Relaxed structures from a DFT study of the Mo vacancy on Si-terminated C11b MoSi2(101)

They can include metastable forms and reference structures, such as a clean host or a free molecule. Learned potentials proposed many of the starting structures, and made any amorphous part.

A slab (Mo35Si84), relaxed in r2SCAN with the first 48 atoms held:
119
Lattice="9.6053 -8.4484 0 9.6053 8.4484 0 0 0 24" pbc="T T F"
Si 8.004 -6.606 6.5
Si 11.206 -6.606 6.5
Si 3.202 -2.382 6.5
Si 6.404 -2.382 6.5
Si 9.605 -2.382 6.5
Si 12.807 -2.382 6.5
Si 16.009 -2.382 6.5
Si 4.803 1.842 6.5
Si 8.004 1.842 6.5
Si 11.206 1.842 6.5
Si 14.408 1.842 6.5
Si 9.605 6.066 6.5
Si 4.803 -4.223 7.476
Si 8.004 -4.223 7.476
Si 11.206 -4.223 7.476
Si 0 0.001 7.476
Si 3.202 0.001 7.476
Si 6.404 0.001 7.476
Si 9.605 0.001 7.476
Si 12.807 0.001 7.476
Si 16.009 0.001 7.476
Si 4.803 4.225 7.476
Si 8.004 4.225 7.476
Si 11.206 4.225 7.476
Mo 9.605 -6.022 8.47
Mo 4.803 -1.797 8.47
Mo 8.004 -1.797 8.47
Mo 11.206 -1.797 8.47
Mo 14.408 -1.797 8.47
Mo 3.202 2.427 8.47
Mo 6.404 2.427 8.47
Mo 9.605 2.427 8.47
Mo 12.807 2.427 8.47
Mo 16.009 2.427 8.47
Mo 8.004 6.651 8.47
Mo 11.206 6.651 8.47
Si 6.404 -3.596 9.463
Si 9.605 -3.596 9.463
Si 12.807 -3.596 9.463
Si 1.601 0.628 9.463
Si 4.803 0.628 9.463
Si 8.004 0.628 9.463
Si 11.206 0.628 9.463
Si 14.408 0.628 9.463
Si 17.61 0.628 9.463
Si 6.404 4.853 9.463
Si 9.605 4.853 9.463
Si 12.807 4.853 9.463
Si 7.995 -5.407 10.426
Si 11.214 -5.408 10.435
Si 3.204 -1.197 10.437
Si 6.403 -1.191 10.432
Si 9.607 -1.195 10.434
Si 12.808 -1.195 10.438
Si 4.802 3.032 10.442
Si 8.003 3.032 10.439
Si 11.21 3.027 10.435
Si 14.403 3.026 10.434
Si 9.605 7.266 10.439
Si 16.011 -1.194 10.452
Mo 9.604 -7.207 11.395
Mo 4.797 -3.006 11.412
Mo 8.002 -2.997 11.403
Mo 11.208 -3.001 11.417
Mo 14.42 -3 11.429
Mo 3.199 1.226 11.413
Mo 6.407 1.228 11.41
Mo 9.605 1.218 11.412
Mo 12.804 1.224 11.413
Mo 16.008 1.227 11.421
Mo 11.196 5.457 11.424
Mo 8.034 5.48 11.456
Si 6.386 -4.8 12.426
Si 9.604 -4.79 12.424
Si 1.587 -0.555 12.402
Si 4.794 -0.586 12.422
Si 8.003 -0.576 12.429
Si 11.212 -0.583 12.436
Si 14.41 -0.592 12.441
Si 17.591 -0.533 12.438
Si 9.608 3.62 12.43
Si 12.802 3.64 12.438
Si 6.41 3.655 12.448
Si 12.799 -4.808 12.455
Si 8.062 -6.599 13.372
Si 11.166 -6.638 13.402
Si 6.389 -2.393 13.396
Si 9.605 -2.404 13.415
Si 12.799 -2.421 13.432
Si 4.798 1.837 13.415
Si 8.007 1.827 13.428
Si 11.204 1.821 13.424
Si 14.419 1.812 13.43
Si 9.633 5.973 13.419
Si 3.169 -2.396 13.453
Si 16.069 -2.382 13.499
Mo 4.787 -4.165 14.329
Mo 14.412 -4.176 14.342
Mo 7.978 -4.148 14.297
Mo 9.606 0.042 14.323
Mo 12.803 0.037 14.327
Mo 3.226 0.068 14.295
Mo 6.396 0.051 14.311
Mo 8.012 4.198 14.315
Mo 11.202 4.205 14.316
Mo 11.171 -4.219 14.35
Mo 16.022 0.107 14.357
Si 0.987 -0.81 14.839
Si 4.859 -1.74 15.209
Si 7.987 -1.709 15.22
Si 11.191 -1.733 15.236
Si 14.377 -1.73 15.208
Si 3.188 2.459 15.232
Si 6.386 2.489 15.226
Si 12.806 2.486 15.22
Si 16.009 2.538 15.212
Si 9.614 2.464 15.268
Si 9.475 -5.75 15.426
Si 18.256 0.459 15.403

A slab (Mo35Si84), relaxed in r2SCAN with the first 48 atoms held:
119
Lattice="9.6053 -8.4484 0 9.6053 8.4484 0 0 0 24" pbc="T T F"
Si 8.004 -6.606 6.5
Si 11.206 -6.606 6.5
Si 3.202 -2.382 6.5
Si 6.404 -2.382 6.5
Si 9.605 -2.382 6.5
Si 12.807 -2.382 6.5
Si 16.009 -2.382 6.5
Si 4.803 1.842 6.5
Si 8.004 1.842 6.5
Si 11.206 1.842 6.5
Si 14.408 1.842 6.5
Si 9.605 6.066 6.5
Si 4.803 -4.223 7.476
Si 8.004 -4.223 7.476
Si 11.206 -4.223 7.476
Si 0 0.001 7.476
Si 3.202 0.001 7.476
Si 6.404 0.001 7.476
Si 9.605 0.001 7.476
Si 12.807 0.001 7.476
Si 16.009 0.001 7.476
Si 4.803 4.225 7.476
Si 8.004 4.225 7.476
Si 11.206 4.225 7.476
Mo 9.605 -6.022 8.47
Mo 4.803 -1.797 8.47
Mo 8.004 -1.797 8.47
Mo 11.206 -1.797 8.47
Mo 14.408 -1.797 8.47
Mo 3.202 2.427 8.47
Mo 6.404 2.427 8.47
Mo 9.605 2.427 8.47
Mo 12.807 2.427 8.47
Mo 16.009 2.427 8.47
Mo 8.004 6.651 8.47
Mo 11.206 6.651 8.47
Si 6.404 -3.596 9.463
Si 9.605 -3.596 9.463
Si 12.807 -3.596 9.463
Si 1.601 0.628 9.463
Si 4.803 0.628 9.463
Si 8.004 0.628 9.463
Si 11.206 0.628 9.463
Si 14.408 0.628 9.463
Si 17.61 0.628 9.463
Si 6.404 4.853 9.463
Si 9.605 4.853 9.463
Si 12.807 4.853 9.463
Si 7.991 -5.402 10.42
Si 11.219 -5.41 10.431
Si 3.211 -1.193 10.435
Si 6.413 -1.2 10.431
Si 9.61 -1.205 10.428
Si 12.815 -1.203 10.435
Si 15.999 -1.198 10.447
Si 4.808 3.037 10.431
Si 8.007 3.028 10.444
Si 11.212 3.041 10.431
Si 14.396 3.026 10.447
Si 9.587 7.264 10.426
Mo 9.592 -7.199 11.384
Mo 4.798 -3 11.439
Mo 8.009 -2.998 11.405
Mo 11.213 -3.008 11.417
Mo 14.412 -3 11.43
Mo 3.207 1.21 11.432
Mo 6.409 1.226 11.406
Mo 9.618 1.234 11.413
Mo 12.806 1.236 11.426
Mo 16.001 1.231 11.427
Mo 7.998 5.457 11.399
Mo 11.186 5.46 11.492
Si 1.55 -0.496 12.308
Si 6.392 -4.796 12.436
Si 9.608 -4.803 12.435
Si 4.837 -0.567 12.429
Si 8.026 -0.581 12.424
Si 11.219 -0.627 12.427
Si 17.574 -0.523 12.436
Si 6.414 3.643 12.436
Si 12.803 -4.82 12.461
Si 14.415 -0.593 12.452
Si 9.612 3.633 12.463
Si 12.794 3.663 12.483
Si 3.268 -2.383 13.328
Si 11.205 1.693 13.318
Si 9.348 5.925 13.348
Si 11.17 -6.69 13.446
Si 8.025 -6.59 13.368
Si 6.424 -2.398 13.406
Si 9.626 -2.428 13.417
Si 12.801 -2.439 13.44
Si 4.85 1.837 13.392
Si 16.086 -2.396 13.532
Si 8.049 1.822 13.459
Si 14.4 1.817 13.494
Mo 7.986 -4.177 14.314
Mo 14.427 -4.194 14.339
Mo 9.647 0.013 14.305
Mo 12.789 0.023 14.323
Mo 6.462 0.055 14.311
Mo 7.99 4.17 14.345
Mo 11.186 -4.271 14.357
Mo 4.778 -4.142 14.399
Mo 3.311 0.05 14.368
Mo 16.02 0.109 14.362
Mo 10.87 7.168 14.622
Si 18.456 0.247 15.148
Si 9.983 2.722 15.111
Si 12.454 2.692 15.111
Si 8.048 -1.738 15.242
Si 14.375 -1.738 15.208
Si 16.044 2.503 15.245
Si 11.196 -1.776 15.268
Si 6.339 2.447 15.259
Si 3.274 2.454 15.267
Si 9.498 -5.828 15.39
Si 5.108 -1.647 15.377
Si 12.642 5.74 15.675

A slab (Mo35Si84), relaxed in r2SCAN with the first 48 atoms held:
119
Lattice="9.6053 -8.4484 0 9.6053 8.4484 0 0 0 24" pbc="T T F"
Si 8.004 -6.606 6.5
Si 11.206 -6.606 6.5
Si 3.202 -2.382 6.5
Si 6.404 -2.382 6.5
Si 9.605 -2.382 6.5
Si 12.807 -2.382 6.5
Si 16.009 -2.382 6.5
Si 4.803 1.842 6.5
Si 8.004 1.842 6.5
Si 11.206 1.842 6.5
Si 14.408 1.842 6.5
Si 9.605 6.066 6.5
Si 4.803 -4.223 7.476
Si 8.004 -4.223 7.476
Si 11.206 -4.223 7.476
Si 0 0.001 7.476
Si 3.202 0.001 7.476
Si 6.404 0.001 7.476
Si 9.605 0.001 7.476
Si 12.807 0.001 7.476
Si 16.009 0.001 7.476
Si 4.803 4.225 7.476
Si 8.004 4.225 7.476
Si 11.206 4.225 7.476
Mo 9.605 -6.022 8.47
Mo 4.803 -1.797 8.47
Mo 8.004 -1.797 8.47
Mo 11.206 -1.797 8.47
Mo 14.408 -1.797 8.47
Mo 3.202 2.427 8.47
Mo 6.404 2.427 8.47
Mo 9.605 2.427 8.47
Mo 12.807 2.427 8.47
Mo 16.009 2.427 8.47
Mo 8.004 6.651 8.47
Mo 11.206 6.651 8.47
Si 6.404 -3.596 9.463
Si 9.605 -3.596 9.463
Si 12.807 -3.596 9.463
Si 1.601 0.628 9.463
Si 4.803 0.628 9.463
Si 8.004 0.628 9.463
Si 11.206 0.628 9.463
Si 14.408 0.628 9.463
Si 17.61 0.628 9.463
Si 6.404 4.853 9.463
Si 9.605 4.853 9.463
Si 12.807 4.853 9.463
Si 8.004 -5.4 10.428
Si 11.21 -5.406 10.438
Si 3.169 -1.178 10.45
Si 6.407 -1.195 10.436
Si 9.607 -1.196 10.44
Si 12.806 -1.196 10.441
Si 16.04 -1.181 10.449
Si 4.798 3.032 10.437
Si 8.004 3.028 10.437
Si 11.205 3.028 10.436
Si 14.412 3.026 10.436
Si 9.609 7.268 10.447
Mo 9.61 -7.208 11.399
Mo 4.795 -2.995 11.415
Mo 8.002 -3.002 11.418
Mo 11.209 -3.003 11.417
Mo 14.423 -2.991 11.43
Mo 3.211 1.242 11.409
Mo 6.406 1.225 11.418
Mo 9.602 1.221 11.417
Mo 12.805 1.224 11.416
Mo 15.998 1.239 11.418
Mo 8.02 5.449 11.426
Mo 11.184 5.446 11.421
Si 6.382 -4.781 12.447
Si 4.795 -0.557 12.421
Si 8.009 -0.587 12.44
Si 11.212 -0.588 12.447
Si 14.414 -0.561 12.437
Si 6.416 3.639 12.439
Si 9.606 3.649 12.436
Si 12.791 3.641 12.426
Si 9.621 -4.812 12.493
Si 12.82 -4.794 12.45
Si 17.75 -0.556 12.574
Si 1.453 -0.532 12.606
Si 7.998 -6.589 13.235
Si 3.149 -2.325 13.251
Si 16.052 -2.334 13.276
Si 11.238 -6.608 13.381
Si 6.406 -2.418 13.409
Si 9.596 -2.432 13.428
Si 12.802 -2.426 13.433
Si 4.801 1.825 13.405
Si 8.014 1.819 13.428
Si 11.193 1.815 13.42
Si 14.416 1.81 13.4
Si 9.612 6.032 13.48
Mo 7.965 -4.232 14.341
Mo 11.24 -4.163 14.323
Mo 4.725 -4.123 14.343
Mo 6.399 0.037 14.321
Mo 9.598 0.031 14.335
Mo 12.817 0.039 14.327
Mo 3.229 0.057 14.332
Mo 7.977 4.235 14.346
Mo 11.236 4.231 14.344
Mo 14.464 -4.155 14.367
Mo 16.049 0.092 14.39
Si 8.016 -1.756 15.243
Si 11.168 -1.75 15.246
Si 6.409 2.432 15.247
Si 3.288 2.494 15.208
Si 9.607 2.492 15.246
Si 4.983 -1.714 15.322
Si 14.255 -1.68 15.328
Si 12.783 2.432 15.263
Si 15.64 2.619 15.388
Si 8.185 -6.618 15.559
Si 2.676 -2.257 15.552
Si 16.533 -2.278 15.581

A slab (Mo35Si84), relaxed in r2SCAN with the first 48 atoms held:
119
Lattice="9.6053 -8.4484 0 9.6053 8.4484 0 0 0 24" pbc="T T F"
Si 8.004 -6.606 6.5
Si 11.206 -6.606 6.5
Si 3.202 -2.382 6.5
Si 6.404 -2.382 6.5
Si 9.605 -2.382 6.5
Si 12.807 -2.382 6.5
Si 16.009 -2.382 6.5
Si 4.803 1.842 6.5
Si 8.004 1.842 6.5
Si 11.206 1.842 6.5
Si 14.408 1.842 6.5
Si 9.605 6.066 6.5
Si 4.803 -4.223 7.476
Si 8.004 -4.223 7.476
Si 11.206 -4.223 7.476
Si 0 0.001 7.476
Si 3.202 0.001 7.476
Si 6.404 0.001 7.476
Si 9.605 0.001 7.476
Si 12.807 0.001 7.476
Si 16.009 0.001 7.476
Si 4.803 4.225 7.476
Si 8.004 4.225 7.476
Si 11.206 4.225 7.476
Mo 9.605 -6.022 8.47
Mo 4.803 -1.797 8.47
Mo 8.004 -1.797 8.47
Mo 11.206 -1.797 8.47
Mo 14.408 -1.797 8.47
Mo 3.202 2.427 8.47
Mo 6.404 2.427 8.47
Mo 9.605 2.427 8.47
Mo 12.807 2.427 8.47
Mo 16.009 2.427 8.47
Mo 8.004 6.651 8.47
Mo 11.206 6.651 8.47
Si 6.404 -3.596 9.463
Si 9.605 -3.596 9.463
Si 12.807 -3.596 9.463
Si 1.601 0.628 9.463
Si 4.803 0.628 9.463
Si 8.004 0.628 9.463
Si 11.206 0.628 9.463
Si 14.408 0.628 9.463
Si 17.61 0.628 9.463
Si 6.404 4.853 9.463
Si 9.605 4.853 9.463
Si 12.807 4.853 9.463
Si 8 -5.408 10.429
Si 11.212 -5.41 10.435
Si 3.168 -1.18 10.45
Si 6.402 -1.19 10.431
Si 9.608 -1.192 10.435
Si 12.811 -1.197 10.438
Si 4.794 3.029 10.444
Si 8.003 3.032 10.437
Si 11.211 3.029 10.436
Si 14.411 3.022 10.436
Si 9.616 7.267 10.448
Si 16.032 -1.193 10.463
Mo 9.605 -7.205 11.406
Mo 4.795 -3.001 11.418
Mo 8 -2.996 11.402
Mo 11.208 -2.997 11.412
Mo 14.417 -2.999 11.426
Mo 3.201 1.234 11.406
Mo 6.404 1.225 11.413
Mo 9.611 1.223 11.414
Mo 12.806 1.228 11.416
Mo 16.012 1.229 11.426
Mo 11.19 5.443 11.418
Mo 8.018 5.456 11.427
Si 6.389 -4.795 12.434
Si 9.613 -4.788 12.435
Si 12.797 -4.81 12.447
Si 4.789 -0.553 12.417
Si 8.006 -0.573 12.431
Si 11.217 -0.581 12.437
Si 14.412 -0.587 12.427
Si 6.414 3.649 12.442
Si 9.592 3.649 12.43
Si 12.802 3.638 12.437
Si 17.676 -0.57 12.512
Si 1.447 -0.547 12.608
Si 8.058 -6.583 13.349
Si 3.17 -2.343 13.252
Si 11.191 -6.649 13.407
Si 6.384 -2.388 13.385
Si 9.615 -2.396 13.401
Si 12.811 -2.417 13.427
Si 4.785 1.818 13.409
Si 8.016 1.838 13.428
Si 11.208 1.815 13.419
Si 14.428 1.818 13.424
Si 9.618 6.031 13.446
Si 16.057 -2.389 13.46
Mo 11.189 -4.202 14.345
Mo 14.41 -4.181 14.341
Mo 7.985 -4.135 14.29
Mo 3.227 0.041 14.335
Mo 9.612 0.043 14.325
Mo 12.816 0.039 14.323
Mo 6.396 0.052 14.305
Mo 16.017 0.096 14.34
Mo 8.013 4.206 14.317
Mo 11.241 4.242 14.341
Mo 4.766 -4.149 14.364
Si 8.006 -1.709 15.224
Si 11.206 -1.734 15.239
Si 14.396 -1.737 15.211
Si 12.805 2.449 15.244
Si 3.215 2.472 15.23
Si 6.386 2.481 15.212
Si 15.988 2.572 15.231
Si 5.029 -1.712 15.341
Si 9.642 2.483 15.254
Si 9.556 -5.643 15.48
Si 2.729 -2.267 15.552
Si 17.913 0.83 15.636

A slab (Mo35Si84), relaxed in r2SCAN with the first 48 atoms held:
119
Lattice="9.6053 -8.4484 0 9.6053 8.4484 0 0 0 24" pbc="T T F"
Si 8.004 -6.606 6.5
Si 11.206 -6.606 6.5
Si 3.202 -2.382 6.5
Si 6.404 -2.382 6.5
Si 9.605 -2.382 6.5
Si 12.807 -2.382 6.5
Si 16.009 -2.382 6.5
Si 4.803 1.842 6.5
Si 8.004 1.842 6.5
Si 11.206 1.842 6.5
Si 14.408 1.842 6.5
Si 9.605 6.066 6.5
Si 4.803 -4.223 7.476
Si 8.004 -4.223 7.476
Si 11.206 -4.223 7.476
Si 0 0.001 7.476
Si 3.202 0.001 7.476
Si 6.404 0.001 7.476
Si 9.605 0.001 7.476
Si 12.807 0.001 7.476
Si 16.009 0.001 7.476
Si 4.803 4.225 7.476
Si 8.004 4.225 7.476
Si 11.206 4.225 7.476
Mo 9.605 -6.022 8.47
Mo 4.803 -1.797 8.47
Mo 8.004 -1.797 8.47
Mo 11.206 -1.797 8.47
Mo 14.408 -1.797 8.47
Mo 3.202 2.427 8.47
Mo 6.404 2.427 8.47
Mo 9.605 2.427 8.47
Mo 12.807 2.427 8.47
Mo 16.009 2.427 8.47
Mo 8.004 6.651 8.47
Mo 11.206 6.651 8.47
Si 6.404 -3.596 9.463
Si 9.605 -3.596 9.463
Si 12.807 -3.596 9.463
Si 1.601 0.628 9.463
Si 4.803 0.628 9.463
Si 8.004 0.628 9.463
Si 11.206 0.628 9.463
Si 14.408 0.628 9.463
Si 17.61 0.628 9.463
Si 6.404 4.853 9.463
Si 9.605 4.853 9.463
Si 12.807 4.853 9.463
Si 7.989 -5.407 10.424
Si 11.213 -5.407 10.419
Si 3.197 -1.192 10.432
Si 6.41 -1.195 10.435
Si 9.599 -1.194 10.435
Si 12.804 -1.199 10.435
Si 4.806 3.025 10.439
Si 11.196 3.047 10.44
Si 14.407 3.024 10.432
Si 9.591 7.25 10.436
Si 16.012 -1.201 10.451
Si 8.004 3.049 10.453
Mo 9.589 -7.203 11.386
Mo 4.817 -2.998 11.424
Mo 8.005 -3 11.411
Mo 11.21 -3.004 11.413
Mo 14.401 -3.004 11.42
Mo 3.186 1.202 11.432
Mo 6.407 1.228 11.427
Mo 12.78 1.243 11.439
Mo 15.992 1.222 11.409
Mo 9.608 1.252 11.432
Mo 11.227 5.454 11.385
Mo 8.021 5.475 11.458
Si 6.424 -4.818 12.435
Si 9.586 -4.801 12.429
Si 12.821 -4.806 12.436
Si 1.49 -0.552 12.368
Si 4.826 -0.575 12.427
Si 7.997 -0.581 12.444
Si 11.187 -0.599 12.426
Si 14.39 -0.581 12.432
Si 17.644 -0.551 12.44
Si 12.841 3.667 12.38
Si 6.415 3.636 12.46
Si 9.623 3.776 12.459
Si 11.188 -6.584 13.328
Si 3.243 -2.379 13.309
Si 7.999 -6.665 13.392
Si 6.418 -2.428 13.435
Si 9.603 -2.419 13.422
Si 12.796 -2.417 13.419
Si 4.794 1.801 13.443
Si 11.132 1.762 13.389
Si 14.381 1.846 13.422
Si 15.996 -2.425 13.466
Si 8.061 1.843 13.463
Mo 10.436 6.202 14.142
Mo 8.016 -4.248 14.345
Mo 11.206 -4.217 14.321
Mo 14.404 -4.198 14.335
Mo 9.599 -0.053 14.32
Mo 3.15 0.026 14.326
Mo 6.41 0.033 14.346
Mo 12.771 0.066 14.329
Mo 15.932 0.069 14.31
Mo 4.776 -4.175 14.354
Mo 8.026 4.3 14.36
Si 8.199 6.989 14.832
Si 10.375 3.655 14.886
Si 0.803 0.197 15.065
Si 4.835 -1.692 15.232
Si 14.34 -1.747 15.233
Si 3.195 2.444 15.244
Si 16.02 2.434 15.241
Si 6.425 2.498 15.21
Si 12.671 2.55 15.233
Si 7.997 -1.777 15.253
Si 11.221 -1.763 15.261
Si 9.661 -5.879 15.353
Si 12.291 5.121 15.456

A slab (Mo35Si84), relaxed in r2SCAN with the first 48 atoms held:
119
Lattice="9.6053 -8.4484 0 9.6053 8.4484 0 0 0 24" pbc="T T F"
Si 8.004 -6.606 6.5
Si 11.206 -6.606 6.5
Si 3.202 -2.382 6.5
Si 6.404 -2.382 6.5
Si 9.605 -2.382 6.5
Si 12.807 -2.382 6.5
Si 16.009 -2.382 6.5
Si 4.803 1.842 6.5
Si 8.004 1.842 6.5
Si 11.206 1.842 6.5
Si 14.408 1.842 6.5
Si 9.605 6.066 6.5
Si 4.803 -4.223 7.476
Si 8.004 -4.223 7.476
Si 11.206 -4.223 7.476
Si 0 0.001 7.476
Si 3.202 0.001 7.476
Si 6.404 0.001 7.476
Si 9.605 0.001 7.476
Si 12.807 0.001 7.476
Si 16.009 0.001 7.476
Si 4.803 4.225 7.476
Si 8.004 4.225 7.476
Si 11.206 4.225 7.476
Mo 9.605 -6.022 8.47
Mo 4.803 -1.797 8.47
Mo 8.004 -1.797 8.47
Mo 11.206 -1.797 8.47
Mo 14.408 -1.797 8.47
Mo 3.202 2.427 8.47
Mo 6.404 2.427 8.47
Mo 9.605 2.427 8.47
Mo 12.807 2.427 8.47
Mo 16.009 2.427 8.47
Mo 8.004 6.651 8.47
Mo 11.206 6.651 8.47
Si 6.404 -3.596 9.463
Si 9.605 -3.596 9.463
Si 12.807 -3.596 9.463
Si 1.601 0.628 9.463
Si 4.803 0.628 9.463
Si 8.004 0.628 9.463
Si 11.206 0.628 9.463
Si 14.408 0.628 9.463
Si 17.61 0.628 9.463
Si 6.404 4.853 9.463
Si 9.605 4.853 9.463
Si 12.807 4.853 9.463
Si 7.991 -5.414 10.431
Si 11.204 -5.41 10.425
Si 3.212 -1.192 10.439
Si 6.413 -1.198 10.429
Si 9.607 -1.197 10.438
Si 12.807 -1.195 10.437
Si 16.003 -1.194 10.437
Si 4.808 3.034 10.431
Si 8.012 3.031 10.43
Si 11.206 3.027 10.438
Si 14.411 3.028 10.44
Si 9.591 7.254 10.403
Mo 9.605 -7.217 11.402
Mo 4.783 -2.974 11.449
Mo 7.991 -3 11.426
Mo 11.208 -3.007 11.412
Mo 14.409 -3.007 11.413
Mo 6.405 1.233 11.408
Mo 9.606 1.227 11.419
Mo 12.8 1.222 11.418
Mo 16.011 1.224 11.413
Mo 8.013 5.448 11.418
Mo 11.229 5.468 11.437
Mo 3.2 1.208 11.474
Si 9.574 -4.779 12.424
Si 12.813 -4.793 12.442
Si 1.524 -0.565 12.35
Si 4.892 -0.572 12.407
Si 7.997 -0.591 12.444
Si 11.205 -0.585 12.438
Si 14.412 -0.582 12.443
Si 17.607 -0.567 12.439
Si 12.827 3.63 12.438
Si 6.427 3.663 12.439
Si 6.4 -4.806 12.451
Si 9.616 3.632 12.453
Si 11.111 -6.544 13.344
Si 9.614 6.062 13.285
Si 8.02 -6.648 13.434
Si 9.597 -2.412 13.429
Si 12.801 -2.412 13.416
Si 16.018 -2.416 13.422
Si 7.999 1.818 13.425
Si 11.207 1.808 13.434
Si 14.402 1.821 13.438
Si 4.875 1.868 13.38
Si 3.213 -2.469 13.485
Si 6.358 -2.403 13.509
Si 3.099 0.175 14.17
Mo 11.199 -4.198 14.322
Mo 14.413 -4.196 14.329
Mo 0.036 0.029 14.315
Mo 9.6 0.032 14.32
Mo 12.803 0.032 14.331
Mo 16.017 0.027 14.324
Mo 6.438 0.083 14.311
Mo 14.415 4.182 14.331
Mo 8.007 -4.2 14.36
Mo 11.19 4.241 14.351
Mo 8.04 4.28 14.368
Si 8.04 -1.747 15.233
Si 14.386 -1.729 15.248
Si 16.027 2.45 15.236
Si 9.588 -5.985 15.267
Si 11.202 -1.731 15.25
Si 9.61 2.442 15.269
Si 6.44 2.487 15.273
Si 12.778 2.463 15.27
Si 3.207 2.693 15.349
Si 7.833 6.747 15.346
Si 10.138 6.192 15.563

A slab (Mo35Si84), relaxed in r2SCAN with the first 48 atoms held:
119
Lattice="9.6053 -8.4484 0 9.6053 8.4484 0 0 0 24" pbc="T T F"
Si 8.004 -6.606 6.5
Si 11.206 -6.606 6.5
Si 3.202 -2.382 6.5
Si 6.404 -2.382 6.5
Si 9.605 -2.382 6.5
Si 12.807 -2.382 6.5
Si 16.009 -2.382 6.5
Si 4.803 1.842 6.5
Si 8.004 1.842 6.5
Si 11.206 1.842 6.5
Si 14.408 1.842 6.5
Si 9.605 6.066 6.5
Si 4.803 -4.223 7.476
Si 8.004 -4.223 7.476
Si 11.206 -4.223 7.476
Si 0 0.001 7.476
Si 3.202 0.001 7.476
Si 6.404 0.001 7.476
Si 9.605 0.001 7.476
Si 12.807 0.001 7.476
Si 16.009 0.001 7.476
Si 4.803 4.225 7.476
Si 8.004 4.225 7.476
Si 11.206 4.225 7.476
Mo 9.605 -6.022 8.47
Mo 4.803 -1.797 8.47
Mo 8.004 -1.797 8.47
Mo 11.206 -1.797 8.47
Mo 14.408 -1.797 8.47
Mo 3.202 2.427 8.47
Mo 6.404 2.427 8.47
Mo 9.605 2.427 8.47
Mo 12.807 2.427 8.47
Mo 16.009 2.427 8.47
Mo 8.004 6.651 8.47
Mo 11.206 6.651 8.47
Si 6.404 -3.596 9.463
Si 9.605 -3.596 9.463
Si 12.807 -3.596 9.463
Si 1.601 0.628 9.463
Si 4.803 0.628 9.463
Si 8.004 0.628 9.463
Si 11.206 0.628 9.463
Si 14.408 0.628 9.463
Si 17.61 0.628 9.463
Si 6.404 4.853 9.463
Si 9.605 4.853 9.463
Si 12.807 4.853 9.463
Si 7.999 -5.414 10.431
Si 11.208 -5.41 10.425
Si 3.216 -1.195 10.403
Si 6.41 -1.194 10.437
Si 9.605 -1.195 10.437
Si 12.805 -1.197 10.438
Si 15.999 -1.198 10.429
Si 4.816 3.035 10.431
Si 8.001 3.028 10.44
Si 11.207 3.027 10.438
Si 14.401 3.031 10.43
Si 9.595 7.256 10.439
Mo 4.794 -3.001 11.418
Mo 8.003 -3.007 11.413
Mo 11.204 -3.007 11.412
Mo 14.422 -3 11.426
Mo 3.202 1.232 11.401
Mo 6.402 1.224 11.413
Mo 9.612 1.222 11.418
Mo 12.806 1.226 11.419
Mo 16.007 1.233 11.408
Mo 8.024 5.475 11.449
Mo 11.184 5.468 11.437
Mo 9.607 -7.24 11.474
Si 1.678 -0.565 12.349
Si 6.38 -4.786 12.439
Si 9.6 -4.793 12.442
Si 12.839 -4.778 12.424
Si 4.805 -0.567 12.439
Si 8.001 -0.582 12.443
Si 11.208 -0.586 12.438
Si 14.415 -0.591 12.444
Si 17.52 -0.571 12.409
Si 9.585 3.63 12.438
Si 6.407 3.642 12.451
Si 12.797 3.632 12.452
Si 11.303 -6.543 13.343
Si 3.192 -2.386 13.285
Si 7.933 -6.582 13.381
Si 6.394 -2.416 13.422
Si 9.611 -2.412 13.417
Si 12.816 -2.412 13.429
Si 4.788 1.8 13.434
Si 8.01 1.82 13.438
Si 11.205 1.808 13.434
Si 14.412 1.818 13.425
Si 16.055 -2.403 13.51
Si 9.594 5.979 13.486
Si 9.711 -8.274 14.17
Mo 7.999 -4.196 14.329
Mo 11.213 -4.198 14.322
Mo 3.165 0.03 14.314
Mo 6.395 0.027 14.325
Mo 9.609 0.032 14.331
Mo 12.813 0.032 14.32
Mo 15.973 0.083 14.312
Mo 7.997 4.181 14.331
Mo 4.766 -4.168 14.368
Mo 14.406 -4.2 14.36
Mo 11.222 4.241 14.351
Si 8.026 -1.729 15.248
Si 11.21 -1.731 15.25
Si 14.373 -1.748 15.234
Si 6.386 2.45 15.237
Si 9.6 -5.756 15.349
Si 4.973 -1.701 15.347
Si 12.802 2.442 15.268
Si 3.22 2.464 15.267
Si 9.634 2.463 15.27
Si 15.97 2.488 15.272
Si 2.668 -2.254 15.563
